Simulation summary

Task: estimate the DFT-PBEsol result for Bi4PO4I (C2/m, monoclinic) (remark: doubtful: the gap is so narrow that the bands may be inverted).
Answer: me* 0.13 mₑ

Task: estimate the PBEsol+D3(BJ)-ATM result for cubic perovskite YAlO3 (Pm-3m).
Answer: me* 0.44 mₑ

Q: What does DFT-PBE give for Ti2SrBaO6 (P4/mmm, tetragonal) (uniaxial strain ∥ [001]: -0.5%)?
A: The me* is 0.60 mₑ.

Q: What does DFT (LDA) give for H2ZnSO5 (P-1, triclinic) ((100)-plane biaxial strain: -3.6%)?
A: The me* is 0.50 mₑ.

Q: What does DFT-PBE give for MnSiCO (Cm)?
A: The me* is 1.67 mₑ.

Q: What does PBE+D3(BJ) give for low quartz (SiO2) ((11-20)-plane biaxial strain: +1.5%)?
A: The me* is 0.50 mₑ.
When SiO2 (amorphous) is measured, the electron mass is 0.5 m_e (film, tunnelling effective mass, thermally grown thin oxide, Fowler-Nordheim tunnelling).

Task: estimate the DFT (LDA) result for CdSnO2 (P4/nmm).
Answer: me* 0.51 mₑ

Q: What does DFT (LDA) give for ZnMgF4 (Cmmm, orthorhombic)?
A: The me* is 0.50 mₑ.

Q: What does optB88-vdW give for Ga3InSe3S (P3m1, trigonal) ((0001)-plane biaxial strain: +2%) (remark: doubtful: the gap is so narrow that the bands may be inverted)?
A: The me* is 0.09 mₑ.

Q: What does DFT-PBEsol give for a sheet of Bi4S3Te3 (+3% uniaxial strain in its plane, at right angles to a shortest lattice vector, other dimensions held)?
A: The me* is 0.11 mₑ.

Q: What does DFT-PBE give for BiLiO3 (R-3c, rhombohedral)?
A: The me* is 0.46 mₑ.

Q: What does DFT (LDA) give for NaKH4N2 (Pm, monoclinic)?
A: The me* is 0.40 mₑ.

Q: What does rev-vdW-DF2 give for PbMgSSe (P63mc)?
A: The me* is 0.38 mₑ.

Q: What does DFT-r2SCAN give for TiZrSn2O6 (Pmm2, orthorhombic) (uniaxial strain ∥ [010]: -3%) (remark: doubtful)?
A: The me* is 1.55 mₑ.

Task: estimate the DFT-r2SCAN result for ZnMgGe2O6 (Cm, monoclinic).
Answer: me* 0.27 mₑ

Q: What does DFT-PBEsol give for AlGa2In2N5 (R3m, rhombohedral)?
A: The me* is 0.09 mₑ.